Simulation summary

crystal  theory  remark  D_0 [eV]
the gas-phase dissociation GaH2(PH3) → GaH(PH3) + H  CCSD(T)//ωB97X-D3(BJ)  not checked against measurements  1.91